First-principles data

ωB97M-V//r2SCAN+rVV10 gives ClF3(ads) on a-InGaZnO4, OH site density 6.9 /nm² (coverage 0.86 per nm², reacted: split into OF2Cl (with O from the surface, on In) and F (on In), 1 Cl-F bond opened) (remark: not checked against measurements; one small patch, and a learned potential made the glass; the surface is metastable, as it has a lower form; other products may be lower) a reactive chemisorption energy, gas-phase reference (negative = exothermic) of -2.19 eV.